First-principles data

At the r²SCAN level, the (11-20) Cu1 Ni2 Ru1 surface (space group P-6m2) (3.8 Å film) shows a magnetic moment per atom of 0.63 μB/atom.

At the r²SCAN level, the (100) surface of PuTe2 (space group P4/nmm) (10.9 Å film) shows a magnetic moment per atom of 1.60 μB/atom.

According to vdW-DF-cx+SOC, Mn3 Sb2 (space group R-3m) has a magnetic moment per atom of 1.19 μB/atom.

At the HSE06 level, the (10-10) As1 Mn1 Nb1 surface (space group P-62m) (16.7 Å film) (remark: not the ground state) shows a magnetic moment per atom of 1.14 μB/atom.